## rearranged configuration of a-Si3N4 with surface NH2 and NH after HCl adsorption at 5.2 molecules/nm², removal of one surface atom as SiCl4(g), cell area 1.16 nm²
rev-vdW-DF2//r²SCAN+rVV10 results
remark: not checked against measurements; a rebuilt layer, which a real surface needn't reach; an upper bound; one patch of a glass that a learned potential made
removal energy (at the easiest site found, with any ligands taken from the surface): 4.20 eV

## diamond cubic Si in Fd-3m, Se on Si's site, charge +1, spin 1/2, about Td symmetry, nucleus: Si with 3 Si at 2.34 Å and 1 Se at 2.53 Å, with the most spin, mean of 4 alike
HSE06 results
net spin on the atom (in its Voronoi cell): 0.114 electrons
net s spin on the atom (in its PAW sphere): 0.003 electrons
net p spin on the atom (in its PAW sphere): 0.039 electrons